ωB97X-D3(BJ) gives gaseous CoCp(CNMe)⁻ (doublet, anion of: (cyclopentadienyl)(methyl isocyanide)cobalt) a shortest Co-C distance (center to ligand) of 1.775 Å, a longest Co-C distance (center to ligand) of 2.387 Å and a C-Co-Cp angle of 160 degrees. PBE0-D3(BJ) predicts that gaseous Co(MeCp)(CO)2 has a shortest Co-C distance (centre to ligand) of 1.721 Å, a longest Co-C distance (centre to ligand) of 2.093 Å, an intrinsic atomic orbital charge on the central Co of 0.65 e and a Bader charge on the central Co of 0.59 e. ωB97X-D3(BJ) gives gaseous CoCp(CO)⁻ (doublet, anion of: carbonyl(cyclopentadienyl)cobalt) a shortest Co-C distance (center to ligand) of 1.687 Å, a longest Co-C distance (center to ligand) of 2.393 Å and a C-Co-Cp angle of 172 degrees. PBE0-D3(BJ) predicts that gaseous Co(MeCp)(C2H4)2 has a shortest Co-C distance (centre to ligand) of 2.000 Å, a longest Co-C distance (centre to ligand) of 2.089 Å, an intrinsic atomic orbital charge on the central Co of 0.87 e and a Bader charge on the central Co of 0.66 e.